Relaxed structures from a DFT study of the etch step (*Ge)(*Si)GeF2 + H(g) → (*Si)GeHF2 + *Ge• (H• breaking the Ge-Ge back bond; once the site has reacted with 1 F2) on Si0.5Ge0.5(100)-(2×1), with one F on each dimer atom

They can include metastable forms, forms that only their symmetry keeps from distorting, and reference structures, such as a clean host or a free molecule. Many lattices were held, and may come from another functional. Learned potentials proposed many of the starting structures, and made any amorphous part.

A slab (10 F, 28 Ge, 17 H and 28 Si atoms, net moment 1 μB), relaxed in r2SCAN+rVV10 with the first 32 atoms held:
83
Lattice="11.0667 0 0 0 11.0667 0 0 0 25" pbc="T T F"
H 3.598 0.842 6.015
H 9.121 0.841 6.005
H 4.704 1.916 6.021
H 10.257 1.954 6.036
H 0.807 3.582 6.037
H 6.372 3.599 6.016
H 1.93 4.685 6.029
H 7.483 4.721 6.046
H 9.133 6.326 6.044
H 3.584 6.371 6
H 4.724 7.489 6.036
H 10.237 7.505 6.044
H 0.831 9.102 6.049
H 6.342 9.119 6.042
H 1.928 10.234 6.016
H 7.467 10.225 6.018
Ge 2.767 0 6.959
Ge 8.3 0 6.959
Si 0 2.767 6.959
Ge 5.533 2.767 6.959
Ge 2.767 5.533 6.959
Si 8.3 5.533 6.959
Si 0 8.3 6.959
Si 5.533 8.3 6.959
Si 1.383 1.383 8.343
Ge 6.917 1.383 8.343
Si 4.15 4.15 8.343
Ge 9.683 4.15 8.343
Si 1.383 6.917 8.343
Si 6.917 6.917 8.343
Ge 4.15 9.683 8.343
Ge 9.683 9.683 8.343
Si 2.739 2.78 9.684
Si 0.048 5.526 9.705
Ge 5.541 5.53 9.731
Ge 2.757 8.278 9.745
Si 8.267 8.295 9.681
Si 5.533 11.053 9.724
Ge 11.064 0.051 9.759
Ge 8.322 2.752 9.792
Ge 9.658 6.902 11.019
Ge 4.098 1.341 11.068
Si 1.384 4.136 11.09
Si 6.933 4.164 11.096
Si 1.377 9.689 11.058
Ge 6.913 9.667 11.13
Si 9.716 1.413 11.216
Ge 4.171 6.923 11.219
Ge 5.525 2.78 12.421
Si 8.276 5.55 12.416
Ge 11.054 8.352 12.417
Si 0.047 2.802 12.525
Si 2.694 10.988 12.455
Ge 2.721 5.497 12.589
Si 5.581 8.308 12.613
Ge 8.325 11.065 12.592
Si 1.407 1.353 13.811
Si 4.17 9.756 13.848
Ge 9.705 4.251 13.872
Si 6.969 6.865 13.897
Ge 1.317 6.986 13.909
Si 9.724 9.65 13.915
Ge 6.89 1.439 13.955
Ge 4.215 4.148 13.978
Si 5.035 0.499 15.093
Ge 3.264 2.202 15.086
Ge 7.803 3.364 15.137
Ge 8.82 7.785 15.127
Si 6.058 5.107 15.165
Si 10.588 6.074 15.16
Si 0.07 11.04 15.15
F 3.578 6.734 15.542
Ge 3.845 8.456 15.835
F 10.262 0.871 16.128
F 1.052 10.151 16.053
F 5.565 8.329 16.162
F 5.282 0.068 16.617
F 2.763 2.485 16.741
F 5.777 5.429 16.698
F 10.945 5.641 16.653
F 8.206 2.99 16.795
F 8.437 8.22 16.775
H 3.125 8.772 17.135

A slab (10 F, 28 Ge, 17 H and 28 Si atoms, net moment 1 μB), relaxed in r2SCAN+rVV10 with the first 32 atoms held:
83
Lattice="11.0667 0 0 0 11.0667 0 0 0 25" pbc="T T F"
H 3.598 0.842 6.015
H 9.121 0.841 6.005
H 4.704 1.916 6.021
H 10.257 1.954 6.036
H 0.807 3.582 6.037
H 6.372 3.599 6.016
H 1.93 4.685 6.029
H 7.483 4.721 6.046
H 9.133 6.326 6.044
H 3.584 6.371 6
H 4.724 7.489 6.036
H 10.237 7.505 6.044
H 0.831 9.102 6.049
H 6.342 9.119 6.042
H 1.928 10.234 6.016
H 7.467 10.225 6.018
Ge 2.767 0 6.959
Ge 8.3 0 6.959
Si 0 2.767 6.959
Ge 5.533 2.767 6.959
Ge 2.767 5.533 6.959
Si 8.3 5.533 6.959
Si 0 8.3 6.959
Si 5.533 8.3 6.959
Si 1.383 1.383 8.343
Ge 6.917 1.383 8.343
Si 4.15 4.15 8.343
Ge 9.683 4.15 8.343
Si 1.383 6.917 8.343
Si 6.917 6.917 8.343
Ge 4.15 9.683 8.343
Ge 9.683 9.683 8.343
Si 2.738 2.779 9.683
Si 0.048 5.527 9.705
Ge 5.54 5.531 9.732
Ge 2.756 8.278 9.746
Si 8.267 8.294 9.679
Si 5.534 11.054 9.724
Ge 11.065 0.051 9.76
Ge 8.322 2.752 9.791
Ge 9.661 6.906 11.017
Ge 4.097 1.342 11.068
Si 1.386 4.138 11.089
Si 6.934 4.166 11.095
Si 1.378 9.689 11.059
Ge 6.915 9.668 11.128
Si 9.717 1.415 11.216
Ge 4.17 6.924 11.222
Ge 5.526 2.78 12.42
Si 8.279 5.553 12.412
Ge 11.059 8.351 12.42
Si 0.049 2.806 12.524
Si 2.695 10.988 12.455
Ge 2.725 5.494 12.592
Si 5.581 8.311 12.612
Ge 8.329 11.063 12.591
Si 1.413 1.357 13.809
Ge 9.705 4.255 13.87
Si 6.972 6.868 13.892
Ge 1.314 6.975 13.91
Si 9.73 9.653 13.915
Si 4.169 9.755 13.852
Ge 6.892 1.436 13.951
Ge 4.22 4.147 13.981
Si 5.041 0.495 15.093
Ge 3.272 2.2 15.087
Ge 7.804 3.362 15.13
Ge 8.819 7.791 15.125
Si 0.063 11.059 15.15
Si 6.065 5.109 15.16
Si 10.581 6.075 15.167
F 3.579 6.731 15.544
Ge 3.851 8.451 15.838
F 10.238 0.907 16.097
F 1.032 10.188 16.081
F 5.572 8.32 16.158
F 5.293 0.062 16.615
F 2.765 2.48 16.74
F 5.789 5.433 16.694
F 10.933 5.643 16.661
F 8.203 2.991 16.79
F 8.433 8.229 16.772
H 3.136 8.766 17.142

A slab (10 F, 28 Ge, 17 H and 28 Si atoms, net moment 1 μB), relaxed in r2SCAN+rVV10 with the first 32 atoms held:
83
Lattice="11.0667 0 0 0 11.0667 0 0 0 25" pbc="T T F"
H 3.598 0.842 6.015
H 9.121 0.841 6.005
H 4.704 1.916 6.021
H 10.257 1.954 6.036
H 0.807 3.582 6.037
H 6.372 3.599 6.016
H 1.93 4.685 6.029
H 7.483 4.721 6.046
H 9.133 6.326 6.044
H 3.584 6.371 6
H 4.724 7.489 6.036
H 10.237 7.505 6.044
H 0.831 9.102 6.049
H 6.342 9.119 6.042
H 1.928 10.234 6.016
H 7.467 10.225 6.018
Ge 2.767 0 6.959
Ge 8.3 0 6.959
Si 0 2.767 6.959
Ge 5.533 2.767 6.959
Ge 2.767 5.533 6.959
Si 8.3 5.533 6.959
Si 0 8.3 6.959
Si 5.533 8.3 6.959
Si 1.383 1.383 8.343
Ge 6.917 1.383 8.343
Si 4.15 4.15 8.343
Ge 9.683 4.15 8.343
Si 1.383 6.917 8.343
Si 6.917 6.917 8.343
Ge 4.15 9.683 8.343
Ge 9.683 9.683 8.343
Si 2.737 2.779 9.68
Si 0.048 5.523 9.708
Ge 5.54 5.537 9.725
Ge 2.755 8.28 9.75
Si 8.261 8.296 9.684
Si 5.529 11.053 9.724
Ge 0.006 0.047 9.763
Ge 8.328 2.752 9.791
Ge 9.662 6.907 11.018
Ge 4.094 1.348 11.063
Si 1.376 4.12 11.093
Si 6.94 4.179 11.081
Si 1.395 9.7 11.075
Ge 6.889 9.657 11.136
Si 9.725 1.41 11.215
Ge 4.17 6.923 11.223
Ge 5.526 2.801 12.391
Si 8.277 5.555 12.414
Ge 11.062 8.353 12.415
Si 0.055 2.787 12.549
Si 2.717 11.002 12.477
Ge 2.729 5.476 12.581
Si 5.553 8.307 12.645
Ge 8.313 11.065 12.563
Si 1.421 1.339 13.855
Ge 6.877 1.447 13.897
Ge 9.699 4.248 13.87
Si 6.953 6.852 13.899
Ge 1.305 6.952 13.889
Si 9.696 9.648 13.885
Si 4.146 9.75 13.907
Ge 4.21 4.118 13.982
Si 5.101 0.479 15.125
Ge 3.294 2.17 15.14
Ge 7.801 3.34 15.121
Ge 8.803 7.788 15.112
Si 0.055 10.992 15.142
Si 6.06 5.08 15.161
Si 10.57 6.075 15.158
Ge 3.569 8.624 15.952
F 0.994 9.998 15.977
F 10.288 0.803 16.168
F 5.202 7.994 16.154
H 2.646 7.493 16.388
F 5.647 0.122 16.576
F 5.721 5.365 16.69
F 10.942 5.66 16.652
F 8.392 8.242 16.747
F 2.785 2.57 16.763
F 8.21 2.957 16.773
F 3.434 9.858 17.16

A slab (10 F, 28 Ge, 17 H and 28 Si atoms, net moment 1 μB), relaxed in r2SCAN+rVV10 with the first 32 atoms held:
83
Lattice="11.0667 0 0 0 11.0667 0 0 0 25" pbc="T T F"
H 3.598 0.842 6.015
H 9.121 0.841 6.006
H 4.704 1.916 6.021
H 10.257 1.954 6.036
H 0.807 3.582 6.037
H 6.372 3.599 6.017
H 1.93 4.685 6.029
H 7.483 4.721 6.046
H 9.133 6.326 6.044
H 3.584 6.371 6
H 4.724 7.488 6.036
H 10.237 7.505 6.044
H 0.831 9.102 6.049
H 6.342 9.119 6.042
H 1.928 10.234 6.017
H 7.467 10.225 6.018
Ge 2.767 0 6.959
Ge 8.3 0 6.959
Si 0 2.767 6.959
Ge 5.533 2.767 6.959
Ge 2.767 5.533 6.959
Si 8.3 5.533 6.959
Si 0 8.3 6.959
Si 5.533 8.3 6.959
Si 1.383 1.383 8.343
Ge 6.917 1.383 8.343
Si 4.15 4.15 8.343
Ge 9.683 4.15 8.343
Si 1.383 6.917 8.343
Si 6.917 6.917 8.343
Ge 4.15 9.683 8.343
Ge 9.683 9.683 8.343
Si 2.74 2.778 9.684
Si 0.049 5.525 9.705
Ge 5.541 5.529 9.731
Ge 2.756 8.277 9.746
Si 8.268 8.295 9.681
Si 5.533 11.052 9.724
Ge 11.063 0.051 9.759
Ge 8.322 2.752 9.791
Ge 9.661 6.902 11.019
Ge 4.097 1.339 11.069
Si 1.384 4.134 11.089
Si 6.932 4.162 11.096
Si 1.376 9.689 11.057
Ge 6.913 9.666 11.13
Si 9.714 1.413 11.216
Ge 4.172 6.922 11.219
Ge 5.525 2.776 12.423
Si 8.275 5.55 12.414
Ge 11.055 8.353 12.419
Si 0.046 2.801 12.524
Si 2.69 10.987 12.456
Ge 2.725 5.491 12.587
Si 5.579 8.308 12.613
Ge 8.322 11.065 12.593
Si 1.406 1.354 13.813
Ge 9.703 4.251 13.869
Si 6.969 6.863 13.895
Ge 1.313 6.973 13.901
Si 9.722 9.651 13.915
Si 4.164 9.751 13.851
Ge 6.888 1.434 13.961
Ge 4.216 4.143 13.98
Si 5.031 0.492 15.099
Ge 3.262 2.2 15.088
Ge 7.802 3.363 15.138
Ge 8.82 7.784 15.122
Si 6.058 5.106 15.165
Si 10.585 6.072 15.162
Si 0.075 11.035 15.15
F 3.567 6.726 15.54
Ge 3.846 8.445 15.838
F 1.068 10.136 16.032
F 10.276 0.854 16.147
F 5.567 8.311 16.157
F 5.276 0.056 16.622
F 2.755 2.491 16.74
F 5.775 5.43 16.697
F 10.939 5.645 16.657
F 8.214 2.997 16.796
F 8.44 8.218 16.771
H 3.135 8.754 17.144

A slab (10 F, 28 Ge, 17 H and 28 Si atoms, net moment 1 μB), relaxed in r2SCAN+rVV10 with the first 32 atoms held:
83
Lattice="11.0667 0 0 0 11.0667 0 0 0 25" pbc="T T F"
H 3.598 0.842 6.015
H 9.121 0.841 6.005
H 4.704 1.916 6.021
H 10.257 1.954 6.036
H 0.807 3.582 6.037
H 6.372 3.599 6.016
H 1.93 4.685 6.029
H 7.483 4.721 6.046
H 9.133 6.326 6.044
H 3.584 6.371 6
H 4.724 7.489 6.036
H 10.237 7.505 6.044
H 0.831 9.102 6.049
H 6.342 9.119 6.042
H 1.928 10.234 6.016
H 7.467 10.225 6.018
Ge 2.767 0 6.959
Ge 8.3 0 6.959
Si 0 2.767 6.959
Ge 5.533 2.767 6.959
Ge 2.767 5.533 6.959
Si 8.3 5.533 6.959
Si 0 8.3 6.959
Si 5.533 8.3 6.959
Si 1.383 1.383 8.343
Ge 6.917 1.383 8.343
Si 4.15 4.15 8.343
Ge 9.683 4.15 8.343
Si 1.383 6.917 8.343
Si 6.917 6.917 8.343
Ge 4.15 9.683 8.343
Ge 9.683 9.683 8.343
Si 2.741 2.774 9.677
Si 0.049 5.53 9.702
Ge 5.542 5.532 9.731
Ge 2.757 8.278 9.748
Si 8.259 8.299 9.684
Si 5.534 11.053 9.726
Ge 0 0.051 9.762
Ge 8.327 2.747 9.792
Ge 9.665 6.917 11.015
Ge 4.099 1.344 11.068
Si 1.382 4.126 11.072
Si 6.937 4.164 11.088
Si 1.386 9.696 11.065
Ge 6.904 9.668 11.145
Si 9.719 1.409 11.223
Ge 4.168 6.921 11.223
Ge 5.535 2.777 12.416
Si 8.293 5.543 12.396
Ge 11.064 8.36 12.422
Si 0.053 2.809 12.522
Si 2.703 10.994 12.465
Ge 2.735 5.46 12.566
Si 5.561 8.31 12.632
Ge 8.338 11.05 12.603
Si 1.422 1.367 13.814
Ge 6.9 1.439 13.945
Ge 9.698 4.246 13.875
Ge 1.295 6.918 13.857
Si 6.985 6.859 13.856
Si 9.756 9.656 13.945
Si 4.156 9.765 13.893
Ge 4.229 4.14 13.978
Si 5.061 0.503 15.104
Ge 3.28 2.203 15.103
Ge 7.792 3.368 15.128
Si 6.073 5.12 15.145
Ge 8.825 7.777 15.109
Si 10.987 0.177 15.162
Si 10.589 6.057 15.163
F 3.885 6.829 15.417
F 9.894 1.238 15.655
Ge 3.502 8.501 15.843
F 1.809 8.359 16.247
F 0.645 10.725 16.47
F 5.383 0.057 16.611
F 2.77 2.514 16.75
F 5.835 5.477 16.681
F 10.963 5.632 16.651
F 8.272 8.218 16.713
F 8.149 3.055 16.809
H 4.212 8.729 17.171

A slab (10 F, 28 Ge, 17 H and 28 Si atoms, net moment 1 μB), relaxed in r2SCAN+rVV10 with the first 32 atoms held:
83
Lattice="11.0667 0 0 0 11.0667 0 0 0 25" pbc="T T F"
H 3.598 0.842 6.015
H 9.121 0.841 6.005
H 4.704 1.916 6.021
H 10.257 1.954 6.036
H 0.807 3.582 6.037
H 6.372 3.599 6.016
H 1.93 4.685 6.029
H 7.483 4.721 6.046
H 9.133 6.326 6.044
H 3.584 6.371 6
H 4.724 7.489 6.036
H 10.237 7.505 6.044
H 0.831 9.102 6.049
H 6.342 9.119 6.042
H 1.928 10.234 6.016
H 7.467 10.225 6.018
Ge 2.767 0 6.959
Ge 8.3 0 6.959
Si 0 2.767 6.959
Ge 5.533 2.767 6.959
Ge 2.767 5.533 6.959
Si 8.3 5.533 6.959
Si 0 8.3 6.959
Si 5.533 8.3 6.959
Si 1.383 1.383 8.343
Ge 6.917 1.383 8.343
Si 4.15 4.15 8.343
Ge 9.683 4.15 8.343
Si 1.383 6.917 8.343
Si 6.917 6.917 8.343
Ge 4.15 9.683 8.343
Ge 9.683 9.683 8.343
Si 2.736 2.78 9.679
Si 0.048 5.523 9.708
Ge 5.541 5.536 9.723
Si 8.26 8.296 9.684
Si 5.529 11.054 9.724
Ge 0.009 0.046 9.763
Ge 8.329 2.751 9.792
Ge 2.756 8.278 9.751
Ge 9.663 6.909 11.018
Ge 4.095 1.35 11.06
Si 1.375 4.119 11.093
Si 6.941 4.18 11.079
Si 1.397 9.699 11.077
Ge 6.889 9.657 11.136
Si 9.729 1.41 11.214
Ge 4.171 6.919 11.223
Ge 5.526 2.803 12.387
Si 8.278 5.556 12.413
Ge 11.065 8.351 12.418
Si 2.721 11.003 12.477
Si 0.06 2.785 12.551
Ge 2.734 5.469 12.583
Si 5.554 8.304 12.643
Ge 8.319 11.063 12.559
Si 1.43 1.339 13.86
Ge 6.883 1.449 13.885
Ge 9.702 4.248 13.867
Ge 1.309 6.946 13.89
Si 6.956 6.854 13.898
Si 9.7 9.648 13.889
Si 4.15 9.75 13.903
Ge 4.212 4.112 13.987
Si 5.12 0.471 15.12
Ge 3.31 2.157 15.149
Ge 7.803 3.34 15.114
Ge 8.804 7.789 15.116
Si 0.053 11.002 15.145
Si 6.062 5.08 15.157
Si 10.571 6.074 15.159
Ge 3.546 8.652 15.955
F 0.983 10.01 15.993
F 10.281 0.82 16.161
F 5.163 7.988 16.171
H 2.594 7.557 16.418
F 5.691 0.11 16.56
F 5.727 5.364 16.686
F 10.941 5.654 16.652
F 2.805 2.549 16.774
F 8.204 2.953 16.767
F 8.389 8.235 16.752
F 3.44 9.921 17.133

A slab (10 F, 28 Ge, 17 H and 28 Si atoms, net moment 1 μB), relaxed in r2SCAN+rVV10 with the first 32 atoms held:
83
Lattice="11.0667 0 0 0 11.0667 0 0 0 25" pbc="T T F"
H 3.598 0.842 6.015
H 9.121 0.841 6.005
H 4.704 1.916 6.021
H 10.257 1.954 6.036
H 0.807 3.582 6.037
H 6.372 3.599 6.016
H 1.93 4.685 6.029
H 7.483 4.721 6.046
H 9.133 6.326 6.044
H 3.584 6.371 6
H 4.724 7.489 6.036
H 10.237 7.505 6.044
H 0.831 9.102 6.049
H 6.342 9.119 6.042
H 1.928 10.234 6.016
H 7.467 10.225 6.018
Ge 2.767 0 6.959
Ge 8.3 0 6.959
Si 0 2.767 6.959
Ge 5.533 2.767 6.959
Ge 2.767 5.533 6.959
Si 8.3 5.533 6.959
Si 0 8.3 6.959
Si 5.533 8.3 6.959
Si 1.383 1.383 8.343
Ge 6.917 1.383 8.343
Si 4.15 4.15 8.343
Ge 9.683 4.15 8.343
Si 1.383 6.917 8.343
Si 6.917 6.917 8.343
Ge 4.15 9.683 8.343
Ge 9.683 9.683 8.343
Si 2.739 2.778 9.684
Si 0.05 5.525 9.705
Ge 5.541 5.531 9.731
Ge 2.757 8.277 9.746
Si 8.267 8.293 9.679
Si 5.534 11.053 9.724
Ge 11.064 0.052 9.759
Ge 8.322 2.752 9.791
Ge 9.661 6.904 11.015
Ge 4.098 1.339 11.07
Si 1.387 4.136 11.09
Si 6.933 4.165 11.094
Si 1.378 9.69 11.058
Ge 6.913 9.665 11.129
Si 9.716 1.414 11.216
Ge 4.171 6.923 11.221
Ge 5.525 2.781 12.42
Si 8.277 5.553 12.411
Ge 11.054 8.353 12.413
Si 0.047 2.805 12.523
Si 2.693 10.986 12.459
Ge 2.722 5.496 12.59
Si 5.579 8.31 12.615
Ge 8.324 11.064 12.591
Si 1.409 1.358 13.81
Ge 9.704 4.254 13.868
Si 6.972 6.867 13.894
Ge 1.314 6.984 13.902
Si 9.726 9.651 13.912
Si 4.166 9.751 13.858
Ge 6.89 1.437 13.952
Ge 4.217 4.149 13.98
Si 5.038 0.496 15.093
Ge 3.268 2.202 15.085
Ge 7.806 3.361 15.13
Ge 8.824 7.786 15.122
Si 0.08 11.036 15.147
Si 6.065 5.106 15.161
Si 10.588 6.074 15.156
F 3.563 6.741 15.571
Ge 3.864 8.457 15.857
F 1.075 10.141 16.029
F 10.28 0.854 16.142
F 5.588 8.311 16.15
F 5.289 0.063 16.616
F 2.762 2.488 16.738
F 5.787 5.424 16.695
F 10.946 5.647 16.65
F 8.215 2.99 16.787
F 8.444 8.225 16.77
H 3.179 8.789 17.172
